Within DFT-PBE, N3 V2 Zr1 (space group I4/mmm) is found to have an E_form of -1.1 eV/atom.